CaMn2AsO4 (C2) / r2SCAN+U / net magnetic moment 0.0 μB/atom
Ba2As (Fm-3m) / r2SCAN+rVV10 / net magnetic moment 0.0 μB/atom
Fe2PdO (Cm) / r2SCAN / net magnetic moment 0.0 μB/atom
Ba5Sn2Sb (I4/mcm) / r2SCAN / net magnetic moment 0.0 μB/atom
Fr2N2Br (C2/m) / r2SCAN+rVV10 / net magnetic moment 0.0 μB/atom
RbBaFeH6 (F-43m) / r2SCAN / net magnetic moment 0.1 μB/atom
FeO(O2)(SO4) (P-1) / r2SCAN+rVV10 / net magnetic moment 0.2 μB/atom
α-Li2IrO3 (C2/m) / MS2 / net magnetic moment 0.0 μB/atom
Ba3CaZn2 (P4/mmm) / r2SCAN / net magnetic moment 0.0 μB/atom